Calculated properties

According to r²SCAN, RuNiYSi2 in I-4m2, tetragonal has an electrons per atom (filled shells, Y 4d) of 2.2, a band centre from the Fermi level (filled shells, Y 4d) of -2.96 eV, an electrons per atom (filled shells, Ni 3d) of 8.8, a band centre from the Fermi level (filled shells, Ni 3d) of -2.60 eV, an electrons per atom (filled shells, Ru 4d) of 7.6 and a band centre from the Fermi level (filled shells, Ru 4d) of -2.98 eV. At the r2SCAN+rVV10 level, RbAuI2Cl2 in P21/c shows an electrons per atom (filled shells, Cl 3p) of 5.5 and a band centre from the valence band top (filled shells, Cl 3p) of -2.16 eV. According to r2SCAN+U, α-CoV2O6 in C2/m has an electrons per atom (filled shells, Co 3d) of 7.1, a band centre from the valence band top (filled shells, Co 3d) of -2.58 eV, an electrons per atom (filled shells, V 3d) of 2.9, a band centre from the valence band top (filled shells, V 3d) of -3.80 eV, an electrons per atom (filled shells, O 2p) of 4.8 and a band centre from the valence band top (filled shells, O 2p) of -2.98 eV. At the r²SCAN level, CdMg2As2 in P3m1, trigonal shows an electrons per atom (filled shells, Cd 4d) of 10, a band centre from the valence band top (filled shells, Cd 4d) of -9.00 eV, an electrons per atom (filled shells, As 4s) of 1.8, a band centre from the valence band top (filled shells, As 4s) of -10.79 eV, an electrons per atom (filled shells, As 4p) of 4.9 and a band centre from the valence band top (filled shells, As 4p) of -2.57 eV. At the r²SCAN level, Ga9Co3Ca2 in C2/c, monoclinic shows an electrons per atom (filled shells, Co 3d) of 8.0, a band centre from the Fermi level (filled shells, Co 3d) of -1.44 eV, an electrons per atom (filled shells, Ga 4s) of 1.1, a band centre from the Fermi level (filled shells, Ga 4s) of -6.49 eV, an electrons per atom (filled shells, Ga 4p) of 2.3 and a band centre from the Fermi level (filled shells, Ga 4p) of -3.57 eV. According to r²SCAN, RhCaSbO6 in P-31c, trigonal has an electrons per atom (filled shells, Rh 4d) of 6.7, a band centre from the Fermi level (filled shells, Rh 4d) of -4.08 eV, an electrons per atom (filled shells, Sb 5s) of 0.7, a band centre from the Fermi level (filled shells, Sb 5s) of -8.21 eV, an electrons per atom (filled shells, Sb 5p) of 1.0 and a band centre from the Fermi level (filled shells, Sb 5p) of -5.19 eV. According to r²SCAN, Sc2MgAg2Au2In in P-4m2 has an electrons per atom (filled shells, Sc 3d) of 2.0, a band centre from the Fermi level (filled shells, Sc 3d) of -2.15 eV, an electrons per atom (filled shells, Ag 4d) of 9.8, a band centre from the Fermi level (filled shells, Ag 4d) of -5.39 eV, an electrons per atom (filled shells, Au 5d) of 9.6 and a band centre from the Fermi level (filled shells, Au 5d) of -5.08 eV. At the r2SCAN+rVV10 level, C13H11NOS in P2_1, monoclinic shows an electrons per atom (filled shells, C 2p) of 2.8, a band centre from the valence band top (filled shells, C 2p) of -4.75 eV, an electrons per atom (filled shells, H 1s) of 0.7, a band centre from the valence band top (filled shells, H 1s) of -5.88 eV, an electrons per atom (filled shells, O 2p) of 4.7 and a band centre from the valence band top (filled shells, O 2p) of -3.62 eV. At the r²SCAN level, In4LaCa2Ba in R-3m, rhombohedral shows an electrons per atom (filled shells, In 5s) of 1.5, a band centre from the Fermi level (filled shells, In 5s) of -5.29 eV, an electrons per atom (filled shells, In 5p) of 2.5 and a band centre from the Fermi level (filled shells, In 5p) of -1.46 eV. At the r²SCAN level, RhMoNbTi in P4mm, tetragonal shows an electrons per atom (filled shells, Ti 3d) of 2.7, a band centre from the Fermi level (filled shells, Ti 3d) of -2.05 eV, an electrons per atom (filled shells, Nb 4d) of 4.1, a band centre from the Fermi level (filled shells, Nb 4d) of -2.70 eV, an electrons per atom (filled shells, Mo 4d) of 5.4 and a band centre from the Fermi level (filled shells, Mo 4d) of -2.09 eV. At the r²SCAN level, InZrY2N in P4/mmm, tetragonal shows an electrons per atom (filled shells, Y 4d) of 1.9, a band centre from the Fermi level (filled shells, Y 4d) of -2.33 eV, an electrons per atom (filled shells, Zr 4d) of 2.8, a band centre from the Fermi level (filled shells, Zr 4d) of -2.03 eV, an electrons per atom (filled shells, In 5s) of 1.1 and a band centre from the Fermi level (filled shells, In 5s) of -6.12 eV. At the r2SCAN+rVV10 level, La6Ge3Se14 in P3, trigonal shows an electrons per atom (filled shells, Se 4p) of 4.5 and a band centre from the valence band top (filled shells, Se 4p) of -2.50 eV. At the r2SCAN+U level, MnCo4Ba5O14 in P2_1, monoclinic shows an electrons per atom (filled shells, O 2p) of 5.1 and a band centre from the valence band top (filled shells, O 2p) of -2.80 eV. At the r²SCAN level, Pd4SbTe in Cmc2_1, orthorhombic shows an electrons per atom (filled shells, Te 5s) of 1.8, a band centre from the Fermi level (filled shells, Te 5s) of -12.08 eV, an electrons per atom (filled shells, Te 5p) of 4.1 and a band centre from the Fermi level (filled shells, Te 5p) of -3.91 eV. According to r²SCAN, CoW in R-3m, rhombohedral has an electrons per atom (filled shells, W 5d) of 5.0, a band centre from the Fermi level (filled shells, W 5d) of -3.11 eV, an electrons per atom (filled shells, Co 3d) of 7.8 and a band centre from the Fermi level (filled shells, Co 3d) of -2.52 eV. At the r²SCAN level, Ti4Ni15Sb in P4/mmm shows an electrons per atom (filled shells, Ti 3d) of 2.9, a band centre from the Fermi level (filled shells, Ti 3d) of -3.08 eV, an electrons per atom (filled shells, Ni 3d) of 8.9, a band centre from the Fermi level (filled shells, Ni 3d) of -2.38 eV, an electrons per atom (filled shells, Sb 5s) of 1.6 and a band centre from the Fermi level (filled shells, Sb 5s) of -11.17 eV. According to r²SCAN, RuCo3V2 in Cmmm, orthorhombic has an electrons per atom (filled shells, V 3d) of 4.0, a band centre from the Fermi level (filled shells, V 3d) of -2.23 eV, an electrons per atom (filled shells, Co 3d) of 7.7, a band centre from the Fermi level (filled shells, Co 3d) of -2.61 eV, an electrons per atom (filled shells, Ru 4d) of 7.4 and a band centre from the Fermi level (filled shells, Ru 4d) of -3.35 eV. According to r2SCAN+U, Ba2CuZnFe2F14 in C2/c has an electrons per atom (filled shells, Ba 5p) of 6.0, a band centre from the valence band top (filled shells, Ba 5p) of -9.43 eV, an electrons per atom (filled shells, Cu 3d) of 9.1, a band centre from the valence band top (filled shells, Cu 3d) of -2.57 eV, an electrons per atom (filled shells, Zn 3d) of 10 and a band centre from the valence band top (filled shells, Zn 3d) of -3.67 eV. At the r²SCAN level, WTiP2 in P-3m1, trigonal shows an electrons per atom (filled shells, Ti 3d) of 3.1, a band centre from the Fermi level (filled shells, Ti 3d) of -2.23 eV, an electrons per atom (filled shells, W 5d) of 5.2, a band centre from the Fermi level (filled shells, W 5d) of -3.43 eV, an electrons per atom (filled shells, P 3p) of 3.6 and a band centre from the Fermi level (filled shells, P 3p) of -4.37 eV. According to r²SCAN, glaserite-type Na2BaMgP2O8 in P-3m1, trigonal has an electrons per atom (filled shells, Ba 5p) of 5.9, a band centre from the valence band top (filled shells, Ba 5p) of -10.03 eV, an electrons per atom (filled shells, P 3p) of 1.1, a band centre from the valence band top (filled shells, P 3p) of -4.80 eV, an electrons per atom (filled shells, O 2p) of 5.2 and a band centre from the valence band top (filled shells, O 2p) of -2.50 eV. According to r2SCAN+rVV10, C6H22N2O6P2 in P21/c has an electrons per atom (filled shells, C 2p) of 3.1, a band centre from the valence band top (filled shells, C 2p) of -3.58 eV, an electrons per atom (filled shells, H 1s) of 0.7, a band centre from the valence band top (filled shells, H 1s) of -4.54 eV, an electrons per atom (filled shells, P 3p) of 1.5 and a band centre from the valence band top (filled shells, P 3p) of -4.76 eV. According to r2SCAN+rVV10, Ga2TeS2 in Cc, monoclinic has an electrons per atom (filled shells, Ga 4s) of 1.0, a band centre from the valence band top (filled shells, Ga 4s) of -7.33 eV, an electrons per atom (filled shells, Ga 4p) of 1.7, an electrons per atom (filled shells, Te 5s) of 1.7, a band centre from the valence band top (filled shells, Te 5s) of -10.59 eV and an electrons per atom (filled shells, Te 5p) of 4.1. At the r²SCAN level, Au6Ca5Ba in P2/m, monoclinic shows an electrons per atom (filled shells, Ba 5p) of 6.0, a band centre from the Fermi level (filled shells, Ba 5p) of -13.95 eV, an electrons per atom (filled shells, Au 5d) of 9.8 and a band centre from the Fermi level (filled shells, Au 5d) of -4.71 eV. According to r2SCAN+rVV10, SrSb2O4 in C2/m has an electrons per atom (filled shells, Sb 5s) of 1.5, a band centre from the valence band top (filled shells, Sb 5s) of -6.09 eV, an electrons per atom (filled shells, Sb 5p) of 1.6, a band centre from the valence band top (filled shells, Sb 5p) of -3.18 eV, an electrons per atom (filled shells, O 2p) of 5.1 and a band centre from the valence band top (filled shells, O 2p) of -2.61 eV.